First-principles data

transition-state theory on r2SCAN+rVV10 run on W (110), bare, (cyclopentadienyl)tris(dimethylamido)hafnium adsorbed on a full inhibitor layer of 1-octanethiol (bound by OctSH → C8H17S* + ½ H2; 6.1 per nm²), 10 Pa gas pressure, 1.48 nm² cell (remark: not checked against measurements; with estimated vibrations) finished: log10(θ) at adsorption-desorption equilibrium for the intact molecule, 250 °C, reactions ignored = -11.3
transition-state theory on rev-vdW-DF2//r2SCAN+rVV10 run on clean TiN (100) facet, reaction WCl5 → WCl4* + Cl* at a full inhibitor layer of bis(dimethylamino)dimethylsilane (bound by SiMe2(NMe2)2 → SiC4H12N* + C2H6N*; 1.1 per nm²), 10 Pa gas pressure, 1.78 nm² cell (remark: not checked against measurements; a higher saddle may lie on the way; its electronic state is in doubt; no saddle was found; the product can fall back, so it assumes a further step that takes 1 s; the products lie above the transition state; with estimated vibrations) finished: common logarithm of the net per-site reaction rate in s⁻¹ at 250 °C, competition from other reactions ignored = -8.0, common logarithm of the net per-site reaction rate in s⁻¹ at 400 °C, competition from other reactions ignored = -6.2, common logarithm of the net per-site reaction rate in s⁻¹ at 550 °C, competition from other reactions ignored = -5.3